Calculated properties

Crystal & Symmetry & System & Functional & net atomic charge of I from Bader analysis, defect charge state +1 [e] \\
\hline
MgZn7Se8 & F-43m & I on Se's site, an ordered alloy, on the 16e site with 4 Zn neighbours at a mean 2.47 Å & r2SCAN & -0.44 \\